RhPt₃ (Pm3̄m) by PBEsol+DMFT => highest long-lived on-site d-electron moment in the paramagnetic (PM) phase 0.256 Bohr magnetons, max. d-shell μ_inst 1.297 Bohr magnetons, ratio of the quasiparticle effective mass to the band mass 1.100
TaNb2Cr2Mo (Cmmm), +2.4% biaxial strain in the (010) plane by AM05 => density of states within about 0.2 eV of the Fermi energy 0.833 states/eV per atom